Calculated properties

BaCuIn3 (space group Pm-3m) by DFT-r2SCAN -> volume 28 Å³/atom
orthorhombic Sr2Zn2Al (space group No. 71) by MS-B86bl -> volume 27 Å³/atom